Task: estimate the r2SCAN+U+rVV10 shifted to the HSE06 gap result for Rb2VCl4F2 in C2/m.
Answer: static index of refraction (electronic only) 1.73, high-frequency relative permittivity 2.99, RI at 589 nm 1.77, double refraction at long wavelengths 0.095, birefringence at a wavelength of 589 nm 0.119 and Abbe number (νd) 22

Q: What does r²SCAN give for VRu2Pd in P4/mmm?
A: The magnetic moment per atom is 0.00 μB/atom.

Q: What does r²SCAN give for MoPt2Ge2Si in Pmc21?
A: The intensity reflection coefficient at 450 nm is 46 %, the intensity reflection coefficient at 550 nm is 45 %, the intensity reflection coefficient at 633 nm is 47 % and the intensity reflection coefficient at 650 nm is 48 %.

Task: estimate the r²SCAN result for YMg2In in F-43m.
Answer: ε2 at 3 eV excluding the intraband (Drude) term 15 and ε2 at 5 eV excluding the intraband (Drude) term 3.8

Task: estimate the r²SCAN result for MnNi2 in I41/amd.
Answer: average Mn Bader charge 0.61 e and average Ni Bader charge -0.30 e

Q: What does HSE give for CsZnCrTe3 in P21/m?
A: The computed lowest direct bandgap is 1.03 eV and the bandgap calculated with spin–orbit coupling (SOC) is 0.63 eV.

Task: estimate the HSE result for CsPbInF6 in Imma.
Answer: computed lowest direct bandgap 5.11 eV, bandgap calculated with spin–orbit coupling (SOC) 4.85 eV and computed direct gap Eg,dir with spin-orbit coupling included 4.89 eV

Task: estimate the r²SCAN result for PdAg6Au2 in C2/m.
Answer: density of states at the Fermi energy 0.26 per eV per atom

Q: What does r²SCAN give for LaPdGa2 in R-3m?
A: The electric field gradient (EFG) Vzz at lanthanum nuclei is 2.39 ×10²¹ V/m², the EFG asymmetry parameter η at the La site is 0.00, the absolute value of eQV_zz/h at the lanthanum nucleus is 11.9 MHz, the position of the highest-frequency peak in the lanthanum NQR spectrum is 2.55 MHz, the electric field gradient (EFG) Vzz at palladium nuclei is 1.53 ×10²¹ V/m² and the EFG asymmetry parameter η at the Pd site is 0.00.

Task: estimate the r²SCAN result for La6Rh3Au in P21/m.
Answer: elastic modulus c46 -0.5 GPa

Task: estimate the r²SCAN result for Ti3BBi in P63/mmc.
Answer: average Bader volume per Ti atom 12.0 Å3, average Bader volume per B atom 13.7 Å3 and average Bader volume per Bi atom 31.3 Å3

Task: estimate the r²SCAN result for UCuGa in P63/mmc.
Answer: abs. cross section per particle volume (small sphere in water, 400–700 nm) 12 μm²/μm³ and abs. cross section per particle volume (small sphere in water, 700–1350 nm) 4.1 μm²/μm³